Task: estimate the rev-vdW-DF2 result for the reaction SiH3Cl* → SiH3* + Cl* on Si-terminated NiSi2(111) precovered with 5.2 CH2CHCH2 per nm² (1.15 nm² cell) (remark: not checked against measurements; the surface itself rearranges; the layer has a lower arrangement that the search missed; the search may have missed a lower arrangement of the layer).
Answer: reaction energy with each species adsorbed separately -0.39 eV

Q: What does rev-vdW-DF2//r2SCAN+rVV10 give for the reaction SiH2CH3* → SiH2* + CH3* (decomposition of an adsorbed fragment; the group's CH3 moves to a surface Si atom that is two bonds from its site, and its Si atom bonds to a surface Ge atom that is two bonds from its site) at the two atoms of one dimer (Si-SiH2CH3 and Si-H) on Si0.5Ge0.5(001)-(2×1) at the Si in-plane lattice parameter (ε = −2.0%), otherwise clean (A = 2.36 nm² per surface cell) (remark: not checked against measurements; a state with two lone dangling bonds may have a lower, spin-polarized form; one random arrangement of the alloy; the reference surface relaxed to a lower form)?
A: The reaction energy is 0.26 eV.

Task: estimate the optB88-vdW//rev-vdW-DF2 result for the loss of one N(CH3)2 ligand from Hf(N(CH3)2)2(Cp)* to give Hf(N(CH3)2)(Cp)* and N(CH3)2* on the Hf/N termination of HfN(100) (remark: this method puts whole depositions too far uphill).
Answer: reaction energy with each species adsorbed separately 0.05 eV

Task: estimate the r2SCAN+rVV10//rev-vdW-DF2 result for the reaction TiCpCl3* + H* → TiCpCl2* + HCl* on Si/Ti-terminated Ti5Si3(0001) (remark: this method puts whole depositions too far uphill; run without spin, with rev-vdW-DF2's change with spin added; the program warned about an electronic state; an adsorbate's ring lies on the surface, and has nearly left its metal).
Answer: reaction energy with each species adsorbed separately 1.28 eV